Simulation summary

Calculations on AgMg2GaSe4 (silver magnesium gallium selenide) (space group I-42m) with r2SCAN and r2SCAN+rVV10 yield a static dielectric constant κ of 7.9.

Calculations on BaMo2O3(PO4)(P2O7) (space group Cc) with r2SCAN+U and HSE06 yield a static dielectric constant κ of 10.9.

With DFT (r2SCAN), we obtain for AlVO4 (aluminium orthovanadate) (space group Cmcm) a static dielectric constant κ of 9.1.

Calculations on Ba2US6 (barium uranium sulfide) (space group P4_2/nmc) with r2SCAN+rVV10 and HSE06 yield a static dielectric constant κ of 16.5.